Ge₃S₄Te₂ (space group P3m1) was studied in rev-vdW-DF2, where its density of states N(E) averaged over approximately E_F ± 0.2 eV equals 0.452 states/eV per atom.
CaZn2Ga (space group R-3m) was studied in optB86b-vdW, where its density of states N(E) averaged over approximately E_F ± 0.2 eV equals 0.450 states/eV per atom.
Within DFT-LDA, AuPd₂Sn₂ (space group Pmma) is found to have a density of states N(E) averaged over approximately E_F ± 0.2 eV of 0.380 states/eV per atom.
Within BLYP, LaIr3Ni2 (space group P6/mmm) is found to have a density of states N(E) averaged over approximately E_F ± 0.2 eV of 0.882 states/eV per atom.